Calculated properties

Calculations on one Xe atom in amorphous SiO2 of low density (at one cell's bottleneck, in a ring of 10 Si and 10 O atoms, centred 2.88 Å from the nearest atom of the undisturbed glass, closest contact Xe to O 3.08 Å) with transition-state theory on r²SCAN+rVV10 (remark: not checked against measurements; the glass is a bond-switching model; the top is approximate, as no saddle converged; uncertain by an order of magnitude or more; a real film may be far more permeable) yield a log10 of the permeability in mol/(m s Pa) (that cell's, dilute gas, 200 °C) of -16.7, a log10 of the permeability in mol/(m s Pa) (that cell's, dilute gas, 400 °C) of -16.0 and a log10 of the permeability in mol/(m s Pa) (that cell's, dilute gas, 900 °C) of -15.1.
Calculations on the reactant complex of the gas-phase insertion NbBr5 + SiF2 → Nb(SiBrF2)Br4 (singlet) with r²SCAN-D4//ωB97X-D3(BJ) (remark: not checked against measurements) yield an enthalpy at 298 K relative to the separated reactants of -38.9 kJ/mol.
Calculations on the reaction SiMe3Cl → C3H8ClSi* + H* (by C-H scission; SiMe3Cl = chlorotrimethylsilane) on bare copper(111) (0.88 nm² cell, gas at 10 Pa) with transition-state theory on r²SCAN+rVV10 (remark: this method missed its lab check on sticking probabilities; assumes that the H is carried off) yield a log10 of the net rate per site in s⁻¹, ignoring competing reactions (150 °C) of -7.7, a log10 of the net rate per site in s⁻¹, ignoring competing reactions (250 °C) of -6.1, a log10 of the net rate per site in s⁻¹, ignoring competing reactions (350 °C) of -5.0 and a log10 of the net rate per site in s⁻¹, ignoring competing reactions (450 °C) of -4.2.
With collision theory for hard spheres 5 Å across, we obtain for the gas-phase insertion TiCl4 + SiH2 → Ti(SiH2Cl)Cl3 (remark: not checked against measurements; no saddle was found, and the real rate may be far lower; may be far slower at low pressure) a log10 of an upper bound on the rate constant in cm³ molecule⁻¹ s⁻¹ (100 °C, high-pressure limit) of -9.4, a log10 of an upper bound on the rate constant in cm³ molecule⁻¹ s⁻¹ (200 °C, high-pressure limit) of -9.3, a log10 of an upper bound on the rate constant in cm³ molecule⁻¹ s⁻¹ (300 °C, high-pressure limit) of -9.3 and a log10 of an upper bound on the rate constant in cm³ molecule⁻¹ s⁻¹ (400 °C, high-pressure limit) of -9.2.
With HSE06 ΔSCF on r²SCAN+rVV10 geometries, we obtain for a C atom (in C5H9O2; bonded to 3 H and C; one of 3 alike) of reacted tBuCOOH (split into C5H9O2 (on Zr) and H (on O)) on hydroxylated monoclinic ZrO2(-111), with 4.5 bridging OH per nm² (coverage 0.75 per nm²) (remark: its lab check passed, but had no case like this; other products may be lower) a core-level C 1s binding energy (from the vacuum level of the adsorbate-free surface, calibrated to one measured line) of 289.82 eV.
With r²SCAN-D4//ωB97X-D3(BJ), we obtain for the gas-phase dissociative ionization e⁻ + MoO2Cl(NEtMe) → MoOCl(NEtMe)⁺ + O + 2 e⁻ (remark: not checked against measurements) a thermochemical threshold energy at 0 K of 13.91 eV.
With PBEsol ΔSCF on r²SCAN geometries, we obtain for an O atom (bonded to 1 Ti at 1.73 Å and 1 Hf at 2.22 Å with an angle of 134°; 2.1 Å into the amorphous HfO2 from the electrode's outer plane) in a stack of sandwich of non-crystalline HfO2 between TiN(001) slabs (oxygen content raised by 5.2 atoms per nm²) (remark: atoms' shifts narrowly missed their lab check; one small model of the interface; the stack has a lower, rebuilt form; the shift's zero is unsure by a few tenths of an eV) a core-level O 1s binding-energy shift (relative to the mean line 3 to 5.5 Å from the metal in the amorphous HfO2) of -0.62 eV, an initial-state part of the O 1s shift (relative to the mean line 3 to 5.5 Å from the metal in the amorphous HfO2) of 0.20 eV and a final-state (screening) part of the O 1s shift (relative to the mean line 3 to 5.5 Å from the metal in the amorphous HfO2) of -0.82 eV.
Calculations on tetrakis(dimethylamido)hafnium adsorbed on a full inhibitor layer of trimethoxy(phenyl)silane (bound by SiPh(OMe)3 → SiC9H13O3* + ½ H2; 1.3 per nm²) on bare tungsten(110) (1.48 nm² cell) with transition-state theory on rev-vdW-DF2//r²SCAN+rVV10 (remark: not checked against measurements; with estimated vibrations) yield a Arrhenius activation energy of molecular desorption (250 °C) of 0.82 eV, a log10 of the rate constant of molecular desorption in s⁻¹ (150 °C) of 9.3, a log10 of the rate constant of molecular desorption in s⁻¹ (250 °C) of 11.2 and a log10 of the rate constant of molecular desorption in s⁻¹ (350 °C) of 12.4.
Calculations on an adlayer of CH3O on Ni/Si-terminated NiSi(111) (1.16 nm² cell) with rev-vdW-DF2 (remark: the surface itself rearranges; may be far too high, as forms that rebuild the surface were set aside) yield a work function (11.2 per nm²) of 2.89 eV and a mean Bader charge per adsorbate (11.2 per nm²) of -0.81 e.
With HSE06 (partly with r²SCAN force constants) + T-matrix and Boltzmann transport, we obtain for Te on C's site in 4H-SiC (space group P63mc) (4H polytype, quasi-cubic (k) C site, neutral, 1e20 defects/cm³) (remark: the same calculation in r2SCAN missed its lab check; from a small supercell, whose images affect the defect strongly) a mean phonon-defect scattering rate from the mass change alone (2 THz) of 1.6 ns⁻¹, a mean phonon-defect scattering rate from the mass change alone (3 THz) of 14 ns⁻¹, a mean phonon-defect scattering rate from the mass change alone (4 THz) of 110 ns⁻¹, a mean phonon-defect scattering rate from the mass change alone (6 THz) of 280 ns⁻¹, a mean phonon-defect scattering rate from the mass change alone (8 THz) of 76 ns⁻¹ and a mean phonon-defect scattering rate from the mass change alone (12 THz) of 77 ns⁻¹.
With transition-state theory on r²SCAN+rVV10, we obtain for the reaction RuO4 → RuO3* + O* at a full inhibitor layer of 1,3-dimethylimidazol-2-ylidene (bound by IMe → C5H7N2* + ½ H2; 3.8 per nm²) on bare Ru(0001) (1.57 nm² cell, gas at 10 Pa) (remark: not checked against measurements; from a constrained structure, not a true saddle; the inhibitors move aside, over an unknown barrier; the top may be a constrained point on the way into the layer; with estimated vibrations) a log10 of the reverse rate constant in s⁻¹ (250 °C) of 6.3 and a log10 of the reaction probability per collision (250 °C) of 0.0.
With HSE06 on r²SCAN geometries, we obtain for a Zn atom (bonded to 3 O at 1.88 to 1.93 Å) in amorphous In-Ga-Zn-O (In:Ga:Zn = 1:1:2) (defect-free, quenched sample 5) (remark: such values missed their lab check; a learned potential made the glass) a quadrupole coupling C_Q of ⁶⁷Zn of 54.1 MHz.
Calculations on the gas-phase dissociative ionization e⁻ + Co(MeCp)2 → Co(MeCp) + MeCp⁺ + 2 e⁻ with r²SCAN-D4//ωB97X-D3(BJ) (remark: not checked against measurements; a ground state's spin is unsure) yield a thermochemical threshold energy at 0 K of 11.89 eV.
With DD-PBE0, we obtain for amorphous indium gallium zinc oxide (In:Ga:Zn = 2:1:3 in atomic ratio) with interstitial oxygen (at a site where it rests at charge 0 as a peroxide ion, with O bonded to Ga at 1.91 Å, In at 2.38 Å, and O bonded to Zn at 2.01 Å, Zn at 2.02 Å, Zn at 2.15 Å) (remark: a learned potential made the glass; not checked against measurements, and a related check on crystals missed; one site in one model; includes a lasting rearrangement of the glass) a transition level below conduction band (0/-2) of 1.12 eV and a transition level above valence band (0/-2) of 1.78 eV.
Calculations on a substitutional P atom (P_Ir) in Ir (iridium) (space group Fm-3m, #225) with PBEsol + defect scattering theory (remark: spin-orbit coupling would change it) yield a residual resistivity in the dilute limit of 4.82 μΩ cm per at.%.
With DFT (PBEsol), we obtain for cerium-doped ZrO2 in the polar Pca2_1 phase, Ce on 3.12% of cation sites (stress-free, one quasi-random Zr31CeO64 cell, uniform polarization reversal with oxygen crossing the cation planes, through Pbcm) (remark: the same calculation in r2SCAN+rVV10 missed its lab check; real films switch at far lower fields) an intrinsic coercive field from the path's steepest slope (forward) of 14.1 MV/cm and an intrinsic coercive field from the path's steepest slope (backward) of 14.1 MV/cm.